Simulation summary

crystal  system  theory  remark  result
Σ3 [11̄0] (557̄)/(1̄1̄3) asymmetrical tilt grain boundary in diamond-structure silicon  -  r2SCAN  a lower structure may exist; the boundary was relaxed in a higher electronic state  shortest Si-Si distance 2.28 Å
H-terminated Si₀.₅Ge₀.₅(100)-(2×1) (one H per dimer atom)  C atom (in C3H7O; bonded to H, O and 2 C) of reacted acetone (turned into C3H7O (with H from the slab, on Si)), adsorbed at an areal density of 0.82/nm²  HSE06 ΔSCF on r2SCAN+rVV10 geometries  not checked against measurements; one random arrangement of the alloy; other products may be lower  core-level C 1s binding-energy shift (relative to C bonded to O and 2 C in gaseous acetone) -2.88 eV
R-type (parallel) bilayer InSe sliding from the AbbA BccB state to the AbbA CaaC state  strain: +2% biaxial, stacking order: bottom → top, anions: uppercase  r2SCAN+rVV10  not checked against measurements  lattice constant (fixed at the monolayer value under this strain) 4.085 Å; change in the electrostatic potential step (top vacuum minus bottom vacuum) -19.8 mV; switchable out-of-plane polarization P_2D (half the absolute change in dipole per area) 0.087 pC/m; interlayer E_bind 14.75 meV/Å^2; activation energy for interlayer sliding 21.90 meV per unit cell; lateral sliding barrier divided by the in-plane cell area 1.515 meV/Å^2
polar-face SiO₂/4H-SiC interface model 3  C atom (bonded to 4 Si at 1.88 to 2.02 Å; 2.0 Å from the defect's centre; 1.2 Å into the 4H-SiC from the interface at the Si face (0001) of 4H-SiC) at a Si dangling bond (backed by three C) (charge -1; 0.4 Å into the 4H-SiC from the interface at the Si face (0001) of 4H-SiC) in a stack  PBEsol ΔSCF on HSE06 geometries  atoms' shifts narrowly missed their lab check; one small model of the interface  C 1s core-level shift (CLS) referenced to the same atom in the defect-free cell -0.89 eV; C 1s ΔBE, initial-state part (with defect minus without, same atom) -0.77 eV; final-state term of ΔEB(C 1s) relative to the same atom in the defect-free model -0.12 eV